DFT results

At the r2SCAN meta-GGA level, a (100)-oriented surface of tetragonal Mn5ZnGa2 in I4/mmm, tetragonal (film 5.6 angstroms in thickness) shows a density of states within about 0.2 eV of the Fermi level of 0.624 states/eV per atom, a spin polarisation near the Fermi level of -32.24 % and a largest spin moment on one atom of 4.097 μB. At the r2SCAN meta-GGA level, a (110)-oriented surface of tetragonal Ti3TaRu2 in P4/mmm, tetragonal (film 4.3 angstroms in thickness) shows a density of states within about 0.2 eV of the Fermi level of 0.970 states/eV per atom. At the rVV10 level, monoclinic WV3Se8 in Cm, monoclinic shows a formation energy of -0.6 eV/atom. At the r2SCAN meta-GGA level, Nb2Ti3C5 in C2/m shows a lattice constant a of 10.31 Å, a lattice constant b of 3.110 Å and a lattice constant c of 7.610 Å. According to HSE06 hybrid DFT, a (010)-oriented surface of triclinic Ta3W2Mo2 in P-1, triclinic (film 11.9 angstroms in thickness) (remark: doubtful: it includes the strain energy of another functional's geometry) has a surface energy of 3.6 J/m2. At the DFT (PBEsol) level, a (100)-oriented surface of tetragonal ZrNi2In5 in I4/mmm, tetragonal (film 10.8 angstroms in thickness) shows a work function of 4.3 eV. According to PET-MAD-S 1.6 (machine-learned potential), orthorhombic YZn4Ga2 in Cmmm, orthorhombic has a shear modulus (Hill average) of 32.52 GPa, a Young's modulus (Hill average) of 85.88 GPa, a Poisson's ratio (Hill average) of 0.321, a longitudinal speed of sound in a polycrystal of 4.223 km/s, a transverse speed of sound in a polycrystal of 2.170 km/s and an elastic Debye temperature of 282.3 K. According to r2SCAN meta-GGA, a (11-20)-oriented surface of hexagonal SrRuGe3 in P6_3/mmc, hexagonal (film 6.1 angstroms in thickness) has a surface energy of 0.7 J/m2.